C (space group Fd-3m), Sn on C's site next to interstitial C, charge -2, Cs symmetry by DFT-r2SCAN (remark: the defect has a further local mode, which wasn't calculated) → ⟨d(C–C)⟩ over 2 C neighbors of the defect C 1.345 Å, total spin magnetic moment 0 μ_B